Simulation summary

Ca8PbBi5 intermetallic in I-4 by r2SCAN+rVV10 -> K0 36 GPa